DFT results

formula & method & W_sep [J/m^2] & shortest distance across the interface [angstrom] & interface dipole [eV] \\
\hline
hexagonal MoTe₂(0001) deposited on cubic Li₂O(111) & r2SCAN+rVV10 & 0.31 & 3.00 & 0.53 \\
P-4m2 HgCdTe2(100) [zincblende (110)] on P-43m Cu3TaTe4(110) & r2SCAN+rVV10 & 0.51 & 2.48 & 0.25 \\